Simulation summary

1. beta-Ga2O3 (space group C2/m), Na on Ga's site, on the Ga site with 6 O neighbours at a mean 2.00 Å, net spin 1 μB at charge -1 and 0 μB at charge -2: r2SCAN meta-GGA (remark: such values missed their lab check) relaxation energy (charge -1, from the geometry of charge -2) 0.45 eV, Huang Rhys factor (charge -1, from the geometry of charge -2) 8.8, effective phonon energy (charge -1, along the -1/-2 configuration coordinate) 30 meV, relaxation energy (charge -2, from the geometry of charge -1) 0.53 eV, Huang Rhys factor (charge -2, from the geometry of charge -1) 10, effective phonon energy (charge -2, along the -1/-2 configuration coordinate) 35 meV
2. 4H-SiC (space group P63mc), vanadium (V, which isn't a vacancy) on Si's site next to interstitial H, on the quasi-cubic site of Si, net spin 1 μB at charge +1 and 2 μB at charge 0: HISS (remark: such values missed their lab check) relaxation energy (charge +1, from the geometry of charge 0) 0.56 eV, Huang Rhys factor (charge +1, from the geometry of charge 0) 14, effective phonon energy (charge +1, along the +1/0 configuration coordinate) 36 meV, relaxation energy (charge 0, from the geometry of charge +1) 0.59 eV, Huang Rhys factor (charge 0, from the geometry of charge +1) 16, effective phonon energy (charge 0, along the +1/0 configuration coordinate) 32 meV
3. zirconium orthosilicate (ZrSiO4) (space group #141), silicon vacancy (V_Si), total magnetic moment 2 μB for q = 0 and 1 μB for q = -1: HSE06 hybrid DFT (remark: the same atoms are lower as another defect; such values missed their lab check) relaxation energy (charge 0, from the geometry of charge -1) 1.33 eV, Huang Rhys factor (charge 0, from the geometry of charge -1) 34, effective phonon energy (charge 0, along the 0/-1 configuration coordinate) 34 meV, relaxation energy (charge -1, from the geometry of charge 0) 1.59 eV, Huang Rhys factor (charge -1, from the geometry of charge 0) 34, effective phonon energy (charge -1, along the 0/-1 configuration coordinate) 42 meV
4. α-quartz silicon dioxide (space group #154), fluorine–carbon complex (F_O–C_Si), M_tot = 0 μ_B at q = +1, M_tot = 1 μ_B at q = 0, metastable state at q = 0: HISS (remark: such values missed their lab check) relaxation energy (charge +1, from the geometry of charge 0) 2.70 eV, Huang Rhys factor (charge +1, from the geometry of charge 0) 48, effective phonon energy (charge +1, along the +1/0 configuration coordinate) 52 meV, relaxation energy (charge 0, from the geometry of charge +1) 2.08 eV, Huang Rhys factor (charge 0, from the geometry of charge +1) 33, effective phonon energy (charge 0, along the +1/0 configuration coordinate) 57 meV
5. α-aluminum oxide (space group #167), aluminum self-interstitial (Al_i), M_tot = 1 μ_B at q = 0, M_tot = 0 μ_B at q = -1, metastable state at q = 0: HSE06 hybrid DFT (remark: such values missed their lab check) relaxation energy (charge 0, from the geometry of charge -1) 1.31 eV, Huang Rhys factor (charge 0, from the geometry of charge -1) 21, effective phonon energy (charge 0, along the 0/-1 configuration coordinate) 52 meV, relaxation energy (charge -1, from the geometry of charge 0) 1.51 eV, Huang Rhys factor (charge -1, from the geometry of charge 0) 23, effective phonon energy (charge -1, along the 0/-1 configuration coordinate) 57 meV
6. hexagonal lanthana (space group #164), oxygen self-interstitial (O_i), M_tot = 0 μ_B at q = 0, M_tot = 1 μ_B at q = -1, metastable state at q = 0: HISS (remark: a lower electronic state was found; one charge is never the lowest (negative U); from an extrapolated curve; such values missed their lab check) relaxation energy (charge -1, from the geometry of charge 0) 4.79 eV
7. monoclinic hafnia, oxygen–hafnium divacancy (V_O–V_Hf), O site in a shell of 3 Hf, mean radius 2.08 Å, charge states 0 and -1 with net moments of 0 μB and 1 μB respectively, the 0 state being metastable: HSE06 hybrid DFT (remark: one charge is never the lowest (negative U); from an extrapolated curve; such values missed their lab check) relaxation energy (charge 0, from the geometry of charge -1) 2.93 eV
8. zinc-blende InP (space group F-43m), W on In's site, net spin 2 μB at charge +1 and 1 μB at charge 0: r2SCAN meta-GGA (remark: such values missed their lab check) relaxation energy (charge +1, from the geometry of charge 0) 0.08 eV, Huang Rhys factor (charge +1, from the geometry of charge 0) 4.1, effective phonon energy (charge +1, along the +1/0 configuration coordinate) 17 meV, relaxation energy (charge 0, from the geometry of charge +1) 0.09 eV, Huang Rhys factor (charge 0, from the geometry of charge +1) 4.1, effective phonon energy (charge 0, along the +1/0 configuration coordinate) 17 meV
9. carbon (C) (space group #227), substitutional platinum impurity (Pt_C), M_tot = 0 μ_B at q = 0, M_tot = 1 μ_B at q = -1, metastable state at q = -1: HSE06 hybrid DFT (remark: the spin is unsure; such values missed their lab check) relaxation energy (charge 0, from the geometry of charge -1) 0.16 eV, Huang Rhys factor (charge 0, from the geometry of charge -1) 4.1, effective phonon energy (charge 0, along the 0/-1 configuration coordinate) 39 meV, relaxation energy (charge -1, from the geometry of charge 0) 0.14 eV, Huang Rhys factor (charge -1, from the geometry of charge 0) 3.9, effective phonon energy (charge -1, along the 0/-1 configuration coordinate) 37 meV
10. β-silicon nitride (space group #176), oxygen–oxygen complex (O_i–O_i), M_tot = 0 μ_B at q = -2, M_tot = 1 μ_B at q = -3, metastable state at q = -2: r2SCAN meta-GGA (remark: a lower electronic state was found; one charge is never the lowest (negative U); the pair isn't bound at some charges; from an extrapolated curve; such values missed their lab check) relaxation energy (charge -3, from the geometry of charge -2) 3.71 eV, Huang Rhys factor (charge -3, from the geometry of charge -2) 92
11. cubic calcium fluoride, fluorine self-interstitial (F_i), total magnetic moment 1 μB for q = 0 and 0 μB for q = -1: DD-r2SCAN (remark: such values missed their lab check) relaxation energy (charge 0, from the geometry of charge -1) 2.29 eV, Huang Rhys factor (charge 0, from the geometry of charge -1) 54, effective phonon energy (charge 0, along the 0/-1 configuration coordinate) 39 meV, relaxation energy (charge -1, from the geometry of charge 0) 2.57 eV, Huang Rhys factor (charge -1, from the geometry of charge 0) 60, effective phonon energy (charge -1, along the 0/-1 configuration coordinate) 40 meV
12. wurtzite gallium(III) nitride, vacancy–sulfur complex (V_N–S_N), total magnetic moment 1 μB for q = +1 and 0 μB for q = 0: r2SCAN meta-GGA (remark: such values missed their lab check) relaxation energy (charge +1, from the geometry of charge 0) 0.66 eV, Huang Rhys factor (charge +1, from the geometry of charge 0) 23, effective phonon energy (charge +1, along the +1/0 configuration coordinate) 24 meV, relaxation energy (charge 0, from the geometry of charge +1) 0.64 eV, Huang Rhys factor (charge 0, from the geometry of charge +1) 20, effective phonon energy (charge 0, along the +1/0 configuration coordinate) 27 meV
13. rutile stannic oxide (space group #136), silver at the tin position (Ag_Sn), total magnetic moment 1 μB for q = 0 and 2 μB for q = -1: HSE06 hybrid DFT (remark: such values missed their lab check) relaxation energy (charge 0, from the geometry of charge -1) 0.79 eV, Huang Rhys factor (charge 0, from the geometry of charge -1) 15, effective phonon energy (charge 0, along the 0/-1 configuration coordinate) 46 meV, relaxation energy (charge -1, from the geometry of charge 0) 0.90 eV, Huang Rhys factor (charge -1, from the geometry of charge 0) 17, effective phonon energy (charge -1, along the 0/-1 configuration coordinate) 46 meV
14. rock salt magnesia, rhenium at the magnesium position (Re_Mg), total magnetic moment 1 μB for q = 0 and 0 μB for q = -1: HISS (remark: such values missed their lab check) relaxation energy (charge 0, from the geometry of charge -1) 1.23 eV, Huang Rhys factor (charge 0, from the geometry of charge -1) 16, effective phonon energy (charge 0, along the 0/-1 configuration coordinate) 75 meV, relaxation energy (charge -1, from the geometry of charge 0) 1.25 eV, Huang Rhys factor (charge -1, from the geometry of charge 0) 16, effective phonon energy (charge -1, along the 0/-1 configuration coordinate) 73 meV
15. zinc blende boron arsenide, titanium at the boron position (Ti_B), total magnetic moment 1 μB for q = 0 and 2 μB for q = -1: HSE06 hybrid DFT (remark: such values missed their lab check) relaxation energy (charge 0, from the geometry of charge -1) 0.03 eV, Huang Rhys factor (charge 0, from the geometry of charge -1) 1.1, effective phonon energy (charge 0, along the 0/-1 configuration coordinate) 27 meV, relaxation energy (charge -1, from the geometry of charge 0) 0.03 eV, Huang Rhys factor (charge -1, from the geometry of charge 0) 1.1, effective phonon energy (charge -1, along the 0/-1 configuration coordinate) 28 meV
16. In3AlAs4 (space group P-43m), Au on Al's site, an ordered alloy: HSE06 hybrid DFT (remark: a lower state may be missing; unreliable, as a larger cell changes the relaxation energy greatly) relaxation energy (electron capture at charge 0) 0.15 eV, mean phonon energy (electron capture at charge 0) 18 meV
17. diamond cubic silicon (space group #227), nickel–indium complex (Ni_i–In_Si), total magnetic moment 0 μB for q = +1 and 1 μB for q = 0: HISS (remark: a lower electronic state was found; such values missed their lab check) relaxation energy (charge +1, from the geometry of charge 0) 0.17 eV, Huang Rhys factor (charge +1, from the geometry of charge 0) 7.1, effective phonon energy (charge +1, along the +1/0 configuration coordinate) 23 meV, relaxation energy (charge 0, from the geometry of charge +1) 0.16 eV, Huang Rhys factor (charge 0, from the geometry of charge +1) 6.9, effective phonon energy (charge 0, along the +1/0 configuration coordinate) 23 meV
18. HZO (HfZrO4) (space group #7), hydrogen–magnesium complex (H_i–Mg_Hf), total magnetic moment 1 μB for q = -2 and 0 μB for q = -3: DD-r2SCAN (remark: one charge is never the lowest (negative U); a lower electronic state was found; the pair isn't bound at some charges; such values missed their lab check) relaxation energy (charge -2, from the geometry of charge -3) 2.37 eV, relaxation energy (charge -3, from the geometry of charge -2) 3.15 eV
19. cubic indium(III) oxide, vacancy–nitrogen complex (V_O–N_O), M_tot = 1 μ_B at q = +2, M_tot = 0 μ_B at q = +1, metastable state at q = +1: HSE06 hybrid DFT (remark: one charge is never the lowest (negative U); such values missed their lab check) relaxation energy (charge +2, from the geometry of charge +1) 0.96 eV, Huang Rhys factor (charge +2, from the geometry of charge +1) 34, effective phonon energy (charge +2, along the +2/+1 configuration coordinate) 24 meV, relaxation energy (charge +1, from the geometry of charge +2) 1.03 eV, Huang Rhys factor (charge +1, from the geometry of charge +2) 29, effective phonon energy (charge +1, along the +2/+1 configuration coordinate) 32 meV
20. alpha-germanium, indium–aluminum complex (In_Ge–Al_Ge), total magnetic moment 0 μB for q = 0 and 1 μB for q = -1: HSE06 hybrid DFT (remark: the pair isn't bound at some charges; such values missed their lab check) relaxation energy (charge 0, from the geometry of charge -1) 0.09 eV, Huang Rhys factor (charge 0, from the geometry of charge -1) 6.0, effective phonon energy (charge 0, along the 0/-1 configuration coordinate) 14 meV, relaxation energy (charge -1, from the geometry of charge 0) 0.15 eV, Huang Rhys factor (charge -1, from the geometry of charge 0) 7.7, effective phonon energy (charge -1, along the 0/-1 configuration coordinate) 19 meV
21. 3C-gallium(III) phosphide, antisite phosphorus on the gallium sublattice (P_Ga), total magnetic moment 0 μB for q = +2 and 1 μB for q = +1: HISS (remark: such values missed their lab check) relaxation energy (charge +2, from the geometry of charge +1) 0.68 eV, Huang Rhys factor (charge +2, from the geometry of charge +1) 22, effective phonon energy (charge +2, along the +2/+1 configuration coordinate) 30 meV, relaxation energy (charge +1, from the geometry of charge +2) 0.40 eV, Huang Rhys factor (charge +1, from the geometry of charge +2) 19, effective phonon energy (charge +1, along the +2/+1 configuration coordinate) 20 meV
22. zinc-blende GaAs (space group F-43m), Zr on Ga's site, net spin 0 μB at charge +1 and 1 μB at charge 0: DD-r2SCAN (remark: such values missed their lab check) relaxation energy (charge +1, from the geometry of charge 0) 0.09 eV, Huang Rhys factor (charge +1, from the geometry of charge 0) 4.2, effective phonon energy (charge +1, along the +1/0 configuration coordinate) 19 meV, relaxation energy (charge 0, from the geometry of charge +1) 0.09 eV, Huang Rhys factor (charge 0, from the geometry of charge +1) 4.1, effective phonon energy (charge 0, along the +1/0 configuration coordinate) 19 meV
23. disilicon dinitride oxide (Si2N2O) (space group #36), carbon at the nitrogen position (C_N), total magnetic moment 1 μB for q = 0 and 0 μB for q = -1: HISS (remark: such values missed their lab check) relaxation energy (charge 0, from the geometry of charge -1) 1.02 eV, Huang Rhys factor (charge 0, from the geometry of charge -1) 13, effective phonon energy (charge 0, along the 0/-1 configuration coordinate) 69 meV, relaxation energy (charge -1, from the geometry of charge 0) 1.02 eV, Huang Rhys factor (charge -1, from the geometry of charge 0) 13, effective phonon energy (charge -1, along the 0/-1 configuration coordinate) 72 meV
24. CuAu-I ordered InGaAs2 (space group #115), rhodium at the gallium position (Rh_Ga), total magnetic moment 1 μB for q = +1 and 2 μB for q = 0: r2SCAN meta-GGA (remark: the spin is unsure; such values missed their lab check) relaxation energy (charge +1, from the geometry of charge 0) 0.10 eV, Huang Rhys factor (charge +1, from the geometry of charge 0) 7.7, effective phonon energy (charge +1, along the +1/0 configuration coordinate) 11 meV, relaxation energy (charge 0, from the geometry of charge +1) 0.11 eV, Huang Rhys factor (charge 0, from the geometry of charge +1) 8.2, effective phonon energy (charge 0, along the +1/0 configuration coordinate) 12 meV
25. alpha-GeSe (space group Pnma), interstitial Pd: DD-RSH-CAM (remark: a lower state may be missing; a charge may not be stable; unreliable, as a larger cell changes the relaxation energy greatly; this method missed its lab check on levels) relaxation energy (electron capture at charge +1) 0.23 eV, mean phonon energy (electron capture at charge +1) 18 meV
26. wurtzite ZnO (space group P63mc), Ag on Zn's site next to a vacancy of O, net spin 0 μB at charge +1 and 1 μB at charge 0: HISS (remark: one charge is never the lowest (negative U); such values missed their lab check) relaxation energy (charge +1, from the geometry of charge 0) 1.20 eV, Huang Rhys factor (charge +1, from the geometry of charge 0) 89, effective phonon energy (charge +1, along the +1/0 configuration coordinate) 12 meV, effective phonon energy (charge 0, along the +1/0 configuration coordinate) 17 meV, emission width at 0 K (hole capture at charge 0) 0.38 eV